* BiSb3Se6, 2D sheet: revPBE calculated band gap 0.64 eV
* InBP2(11-20) surface (No. 156), 7.3 Å thick film: DFT (LDA) calculated band gap 0.56 eV
* LiAg, (110)-oriented film, approximately 11 Å thick, with Zn on the outermost Li sites: DFT-PBEsol calculated band gap 0.00 eV
* ordered SrZr0.5Ti0.5O3 (No. 87): DFT-PBEsol calculated band gap 2.73 eV
* SnGe2Se3(11-20) surface (No. 156), 4.0 Å thick film: hybrid DFT (HSE06) calculated band gap 1.55 eV
* MgHgZnS3 (P3m1): DFT-PBE calculated band gap 0.98 eV
* Ga3P3H2 (No. 160): PBE+D3(BJ) calculated band gap 1.43 eV
* LiCdO2 (No. 166): vdW-DF-C09 calculated band gap 0.00 eV
* Ga2GeSiO7(010) surface (No. 8), 4.1 Å thick film: HSE06@PBE calculated band gap 2.13 eV
* ordered Hf0.5Zr0.5O2 (No. 88): HSE06@PBE calculated band gap 6.28 eV
* ordered In0.5Al0.5Sb(110) surface (No. 122), 6.7 Å thick film: HSE06@PBE calculated band gap 0.58 eV
* Nb2S2TeSe, sheet: DFT (LDA) calculated band gap 0.00 eV